Calculations on Fe (Fm-3m) with LDA (VWN) (remark: doubtful) yield a calculated band gap of 0.00 eV. As measured, Fe (Im-3m) has a band gap of 0 eV (a metal, no gap).

Calculations on ordered LiCl0.5I0.5 (R-3m) (biaxially strained by -2.4% in the (10-10) plane) with LDA yield a calculated band gap of 3.05 eV.

Calculations on HSi3 (P-3m1) (biaxially strained by -1% in the (0001) plane) with PBEsol0 yield a calculated band gap of 2.21 eV.

Calculations on LaLuMgO4 (I4mm) with PBEsol yield a calculated band gap of 2.83 eV.